{"compound": "TaTiSi₂", "space_group": "P-6m2", "method": "TPSS", "density of states within about 0.2 eV of the Fermi level [states/eV per atom]": 0.423, "mean Fermi velocity [10⁵ m/s]": 6.556}
{"compound": "Ti₃HfSi₂Ge₂", "space_group": "Pm", "system": "(001) in-plane biaxial strain of -0.75%", "method": "PBE", "density of states within about 0.2 eV of the Fermi level [states/eV per atom]": 0.318}
{"compound": "Sn₂ZrBa₃O₉", "space_group": "Cmmm", "method": "vdW-DF-cx", "volume [Å³/atom]": 14.6}
{"compound": "Au₃In₃N₂Bi₂", "space_group": "P4mm", "method": "vdW-DF-cx", "density of states within about 0.2 eV of the Fermi level [states/eV per atom]": 0.430}
{"compound": "PdZrSi₂", "space_group": "Pmc2₁", "method": "PET-OMat-S (machine-learned potential)", "remark": "without LO-TO splitting", "top optical phonon [cm-1]": 417}
{"compound": "NbTaN₂", "space_group": "Pmm2", "method": "optB88-vdW", "volume [Å³/atom]": 11.0}
{"compound": "ZrTiS₄", "space_group": "P3m1", "system": "uniaxial strain ∥ [11-20]: -1.5%", "method": "PET-MAD-S 1.6+D3(BJ) (machine-learned potential)", "remark": "without LO-TO splitting", "top optical phonon [cm-1]": 387}
{"compound": "Al₃GaZn₂O₈", "space_group": "Cm", "system": "(010) in-plane biaxial strain of -1.5%", "method": "LDA", "remark": "doubtful", "hole mass (harmonic mean over directions) [m_e]": 1.528}